Calculated properties

formula & case & theory & remark & result \\
\hline
monoclinic HfO2(-111) hydroxylated to 2.3 OH/nm² at terminal sites and 2.3 OH/nm² at bridging sites & reaction Mo(CO)6 → MoC6O6* (in which the surface's O-H bond parts), 1.31 nm² surface unit cell & HSE06-D3(BJ)//r²SCAN+rVV10 & not checked against measurements & reaction energy (from the separated reactants to the adsorbed products) -1.21 eV \\
bare (100) face of TiN & reaction [C2H4S2]H* + MoO2Cl2 → [C2H4S2]MoO2Cl* + HCl at a full inhibitor layer of 1,2-ethanedithiol (bound by ethanedithiol → C2H5S2* + ½ H2; 3.4 per nm²), 1.78 nm² surface unit cell & rev-vdW-DF2//r²SCAN+rVV10 & not checked against measurements; the reference layer relaxed to a lower form & reaction energy (from the separated reactants to the separated products) -0.10 eV \\
methylated amorphous SiO2 (a model of SiOCH), with 2.8 Si-CH3 and 1.4 OH per nm² & reaction CCTBA → Co2(CO)5(C6H10)* + CO (CCTBA = dicobalt hexacarbonyl tert-butylacetylene), 1.45 nm² cell & r²SCAN+rVV10 & not checked against measurements; one patch of a glass that a learned potential made; the slab may have a lower form & reaction energy (from the separated reactants to the separated products) 0.89 eV \\